Formula & Space group & Case & Method & Remark & Result \\
\hline
rhombohedral K6OCl3 & R-3c, no. 167 & - & r2SCAN+rVV10 & - & average volume of potassium atoms by Bader partitioning 23.7 Å3; average volume of oxygen atoms by Bader partitioning 19.3 Å3; average volume of chlorine atoms by Bader partitioning 40.3 Å3 \\
amorphous Ge–Sb–Te (28 at.% Ge, 40 at.% Sb and 32 at.% Te) & - & - & r2SCAN with HSE06's shift & a learned potential made the glass; this method failed a lab check: Tauc gap, between like materials & calculated Tauc gap 0.205 eV \\
rhombohedral La6IrO12 & R-3, no. 148 & - & r2SCAN & - & electric field gradient V_zz at Ir 7.19 ×10²¹ V/m²; asymmetry parameter η of the Ir EFG tensor 0.00 \\
triclinic Rb2Cu2NiCl6 & P-1, no. 2 & - & r2SCAN+U+rVV10 & - & hole mass m_h at 3° off the b-axis 2.8 m_e; hole mass 20° off [10−1] 16 m_e; hole mass 15° off [1−11] 27 m_e \\
monoclinic Ag3VO4 (silver orthovanadate) & C2/c, no. 15 & structure from r2SCAN relaxation & evGW0 & - & calculated bandgap 2.37 eV \\
monoclinic CaPd2F8 & C2/m, no. 12 & - & r2SCAN shifted to the HSE06 gap & - & reciprocal dispersive power 6.7 \\
YAg (110) contact on Bi2Sn2O7 (110) & - & - & r2SCAN+rVV10 with HSE06 band edges & this method failed a lab check: a barrier's change between two metals on one substrate & electron Schottky barrier 0.55 eV \\
orthorhombic LaNiOs & Imma, no. 74 & - & r2SCAN & - & electric field gradient V_zz at Os -19.6 ×10²¹ V/m²; asymmetry parameter η of the Os EFG tensor 0.58; Os NQCC (absolute value) 407 MHz; highest zero-field quadrupole resonance frequency of the Os nuclei 214 MHz \\
InVSe3 & P21/m & - & r2SCAN shifted to the HSE06 gap & - & refractive index at 589 nm for light polarized along b 3.48; refractive index nearly perpendicular to (100) at a wavelength of 589 nm 3.51; refractive index at 589 nm at 9° to the c axis 4.38 \\
2H-molybdenum disulphide & - & lead substitutional on molybdenum, under the most favorable growth conditions for the defect & r2SCAN+rVV10 with HSE06 band edges & - & formation energy with the Fermi level at midgap 4.86 eV \\
orthorhombic BiAsS3 & Pnma, no. 62 & free holes & r2SCAN + spin-orbit coupling & The undoped crystal's own electrons and holes change the coefficient by 10 μV/K or more up to 10¹⁹ per cm³ at 900 K, and the second set's often at heavier doping and lower temperature too. Those values hang on the gap, and on giving electrons and holes the same relaxation time. r2SCAN usually makes a gap too narrow. HSE06 gives these bands a gap of 1.29 eV & thermopower at 900 K for a doping level of 1e+18 cm⁻³ 68 μV/K \\
tetragonal Ca2FePt3Si4 & P-4m2, no. 115 & - & r2SCAN & - & energy span of the magnon dispersion 130 meV \\
orthorhombic Mn2Ir & Pnma, no. 62 & - & r2SCAN & - & energy above the convex hull 58 meV/atom \\
monoclinic K2Hg2Br5 & C2/m, no. 12 & - & r2SCAN+rVV10 & - & Hg NQCC (absolute value) 217 MHz; highest zero-field quadrupole resonance frequency of the Hg nuclei 114 MHz \\
CaInAlF6 & P312 & - & r2SCAN & - & largest component of the Pockels tensor 0.61 pm/V; largest EO figure of merit n³r 2.15 pm/V; maximum n³r/ε with ε along the applied field 0.22 pm/V \\
monoclinic Y2NiIr & P21/m, no. 11 & 193Ir Mössbauer spectroscopy & r2SCAN & - & Ir quadrupole splitting 2.40 mm/s; electric field gradient V_zz at Ir 15.1 ×10²¹ V/m²; asymmetry parameter η of the Ir EFG tensor 0.47 \\
monoclinic IrTe2S6 & C2/m, no. 12 & - & r2SCAN+rVV10 & - & electric field gradient V_zz at Ir 5.46 ×10²¹ V/m²; asymmetry parameter η of the Ir EFG tensor 0.91; Ir NQCC (absolute value) 108 MHz; highest zero-field quadrupole resonance frequency of the Ir nuclei 60.8 MHz \\
orthorhombic Cd2ZnO3 & Imm2, no. 44 & chlorine substitutional on oxygen, Wyckoff site 2b, x = 0, y = 0.5, z = 0.72, growth conditions minimizing the defect formation energy & r2SCAN with HSE06 band edges & further charges may be stable; Its formation energy is below zero at every Fermi level, so either the crystal takes up this defect in bulk, or a competing phase that would limit it isn't listed & formation energy with the Fermi level at midgap -0.93 eV \\
orthorhombic Tl2Fe3S4 & Ibam, no. 72 & - & r2SCAN shifted to the HSE06 gap & - & calculated absorption onset energy minus bandgap 0.03 eV; photon energy hν at the 10 per micron onset of direct absorption 2.48 eV; absorption coefficient at 589 nm from direct transitions 8.5 per μm; photovoltaic efficiency limit of a 0.5 μm film from direct optical transitions 25.5 % \\
amorphous Zr2Al2O7 & - & interstitial Ag, mean over sites & HSE06 & this method failed its lab check; a learned potential made the glass & (3+/2+) thermodynamic transition level above the valence band edge 0.99 eV; (3+/2+) thermodynamic transition level below the conduction band edge 4.28 eV; (2+/+) thermodynamic transition level above the valence band edge 0.63 eV; (2+/+) thermodynamic transition level below the conduction band edge 4.64 eV; (+/0) thermodynamic transition level above the valence band edge 4.23 eV; (+/0) thermodynamic transition level below the conduction band edge 1.04 eV \\
hexagonal KZn(CO3)F & P-6c2, no. 188 & 300 K & r2SCAN & - & lattice thermal conductivity along the c axis within a single 100 nm grain 2.1 W/m·K \\
monoclinic SiC2N6H12F6 (guanidinium hexafluorosilicate) & C2/m, no. 12 & - & r2SCAN+rVV10 & - & square root of the per-axis mean-square displacement (MSD) of Si at 298 K 0.136 Å; square root of the per-axis mean-square displacement (MSD) of C at 298 K 0.146 Å; square root of the per-axis mean-square displacement (MSD) of N at 298 K 0.170 Å; square root of the per-axis mean-square displacement (MSD) of H at 298 K 0.209 Å; square root of the per-axis mean-square displacement (MSD) of F at 298 K 0.172 Å \\
triclinic Sr2Cu(HSeO3)2(SeO3)2 & P-1, no. 2 & 300 K & r2SCAN & - & anharmonic phonon linewidth as a percentage of phonon frequency (weighted by heat capacity) 2.6 \\
monoclinic SrZrSi2O7 & C2, no. 5 & - & r2SCAN & - & vibrational entropy at 50 K 11 J/(mol K) \\